Simulation summary

## RuHf11 (space group Immm, orthorhombic), -1.2% (010) biaxial strain
DFT-r2SCAN results
maximum distance from Ru to its first-shell neighbors: 2.884 angstrom
out-of-plane strain normal to (010): 1.718 %